r2SCAN run on hexagonal gallium(III) nitride, nearest-neighbor Mn_Ga–B_Ga pair, charge 0, C1 symmetry, local vibrational mode: the 4th highest of 9, mostly of atoms other than the defect's B, in a phonon gap finished: squared amplitude of the normalised mass-weighted eigenvector on one N atom at a distance of 1.67 Å from the defect B = 0.04, fractional contribution of the defect's boron atom to the kinetic energy of the mode = 0.03, kinetic energy fraction of the mode localized on a Mn atom near the defect = 0.02